Simulation summary

With ωB97M-V/SMD//B3LYP-D4, we obtain for the Sn-N bond-breaking reaction in wet etching of an oxidized tin nitride surface (modeled as the cluster SnF$_{3}$-NHSn(OH)$_{3}$) by aqueous HCl (route starting with metal binding of the new group, in 1 M pre-associated etchant with 3 extra explicit solvent waters) (remark: this method missed its lab check; includes the metal's uptake of water; the metal may hold too few waters; forms with a further bridge, which can be much lower, were left out) a complexation free energy at 25 °C (reactant complex minus separated reactants) of -159.7 kJ/mol, a ΔG of TS1 for Sn-Cl bond formation at 25 °C with respect to the separate reactants of -126.6 kJ/mol, a Gibbs free energy change from the separated reactants to the bond-intact intermediate bearing a new non-water ligand on the metal center at 25 °C of -214.6 kJ/mol and a G$_{rel}$ of the product complex (25 °C, reference: infinitely separated reactants) of -213.6 kJ/mol. With r2SCAN meta-GGA, we obtain for the (As$_{Si}$–Be$_{Si}$) defect complex in 4H-carborundum (space group P6$_{3}$mc, #186) (4H, q = -1, Si site (4 × C at 1.89–1.90 Å)) (remark: such values missed their lab check) an initial-state ΔBE(Si 2p) vs. defect-free crystal (single atom at r = 3.4 Å from defect center) of -0.62 eV, a ΔE$_{B}$(Si 2p) relative to the perfect crystal (initial state, mean of 4 atoms 4.0 Å from the defect centre) of -0.63 eV and an initial-state ΔBE(Si 2p) vs. defect-free crystal (single atom at r = 4.5 Å from defect center) of -0.63 eV. Calculations on the reaction HfCpCl3* + SiCl3* → HfCpCl2* + SiCl4* on Si-terminated HfSi(210) (axes b < c < a) with harmonic transition-state theory on r²SCAN+rVV10//rev-vdW-DF2 (remark: the same calculation in rev-vdW-DF2 missed its lab check on barriers) yield a log10 of the forward reaction rate per site in s⁻¹ at unit coverages and 200 °C of -5.1, a log10 of the forward reaction rate per site in s⁻¹ at unit coverages and 300 °C of -1.7 and a log10 of the forward reaction rate per site in s⁻¹ at unit coverages and 400 °C of 0.7. Calculations on the (Be$_{Ga}$–S$_{N}$) defect complex in wurtzite gallium mononitride (space group P6$_{3}$mc, #186) (q = 0) with r2SCAN meta-GGA (remark: such values missed their lab check) yield a ΔE$_{B}$(N 1s) relative to the perfect crystal (initial state, mean of 3 atoms 2.2 Å from the defect centre) of -0.44 eV and an initial-state ΔBE(N 1s) vs. defect-free crystal (single atom at r = 4.3 Å from defect center) of 0.16 eV. Calculations on F on O's site next to N on O's site in HfSiO4 (space group I41/amd) (in its lowest form at each charge) with HSE06 hybrid DFT (remark: the pair may not be bound; the supercell may bias an open shell's anisotropy; its two charges lie on unlike sites or axes; not checked against measurements) yield a defect level E(+2/+1) − E$_{v}$, hydrostatic strain with ΔV/V₀ = -1.5% of 1.066 eV, a defect level E(+2/+1) − E$_{v}$, hydrostatic strain with ΔV/V₀ = +1.5% of 1.069 eV, a (+2/+1) charge transition level above the VBM at -2% biaxial strain in the (001) plane of 1.215 eV, a (+2/+1) charge transition level above the VBM at +2% biaxial strain in the (001) plane of 0.994 eV, a CTL (+2/+1) from the valence band edge at -1% strain, [100] uniaxial loading, most favourable orientation of 1.039 eV and a CTL (+2/+1) from the valence band edge at +1% strain, [100] uniaxial loading, most favourable orientation of 0.994 eV. Calculations on the point defect Li$_{Y}$ in YAG (yttrium aluminium garnet) (space group Ia$\bar{3}$d, #230) with HSE06 hybrid DFT yield a closest lithium–oxygen distance, charge state +4 of 1.96 Å, a Li displacement from the ideal lattice site, charge state +4 of 0.73 Å, a closest lithium–oxygen distance, charge state +1 of 1.93 Å, a Li displacement from the ideal lattice site, charge state +1 of 0.77 Å, a closest lithium–oxygen distance, charge state 0 of 2.00 Å and a Li displacement from the ideal lattice site, charge state 0 of 0.71 Å. With rev-vdW-DF2, we obtain for N(CH$_{3}$)$_{2}$ adsorbed on the (010) surface of NiSi with mixed Ni/Si termination (lattice parameters b < a < c) (remark: this method missed its lab check) a ΔE$_{f}$ (vs. CH$_{4}$(g), NH$_{3}$(g), H$_{2}$(g)) of 0.68 eV. With LC-ωPBE, we obtain for an O vacancy near the SiO$_{2}$ interface on the polar faces of 4H-SiC (model 4) (3.3 Å into the amorphous SiO2 from interface 1, the Si face, (0001), of 4H-SiC against SiO2, total charge 0, reaction: Si-Si + a free H atom → Si• + H-Si, or a bridge of H) (remark: one path at one site in one model; may include a change elsewhere in the stack; not checked against measurements) an energy of the transition state relative to the neutral site alone and a free H atom of 0.07 eV and a final-state energy vs. neutral site plus a gas-phase H atom of -2.40 eV.